Task: estimate the PBEsol on HSE06 geometries result for interstitial H (charge +1; 0.7 Å into the Si from the interface; nearest its centre are H at 0.0 Å, Si at 1.6 Å and Si at 1.6 Å) in a stack of SiO$_{2}$/Si(111) stack (remark: atoms' shifts narrowly missed their lab check; one small model of the interface).
Answer: initial-state Si 2p binding-energy shift caused by the defect (one atom 3.3 Å from the defect's centre) 0.39 eV, initial-state O 1s binding-energy shift caused by the defect (one atom 3.5 Å from the defect's centre) 0.37 eV, initial-state Si 2p binding-energy shift caused by the defect (one atom 3.6 Å from the defect's centre) 0.47 eV, initial-state O 1s binding-energy shift caused by the defect (mean over 2 atoms 3.6 Å from the defect's centre) 0.42 eV, initial-state O 1s binding-energy shift caused by the defect (one atom 3.7 Å from the defect's centre) 0.42 eV and initial-state O 1s binding-energy shift caused by the defect (one atom 3.9 Å from the defect's centre) 0.46 eV

Task: estimate the PBEsol on HSE06 geometries result for a Si dangling bond (backed by two C and one N) (charge +1; 0.9 Å into the 4H-SiC from the interface; nearest its centre are Si at 0.0 Å, N at 1.7 Å and C at 1.8 Å) in a stack of nitrided SiO$_{2}$ layer on (11$\bar{2}$0)-oriented 4H-SiC (remark: atoms' shifts narrowly missed their lab check; one small model of the interface).
Answer: initial-state Si 2p binding-energy shift caused by the defect (one atom 3.1 Å from the defect's centre, the higher in value of 2 sorts there) 0.62 eV, initial-state Si 2p binding-energy shift caused by the defect (one atom 3.3 Å from the defect's centre) 0.60 eV, initial-state C 1s binding-energy shift caused by the defect (mean over 3 atoms 3.3 Å from the defect's centre) 0.57 eV, initial-state N 1s binding-energy shift caused by the defect (one atom 3.4 Å from the defect's centre) 0.53 eV and initial-state C 1s binding-energy shift caused by the defect (one atom 3.6 Å from the defect's centre) 0.46 eV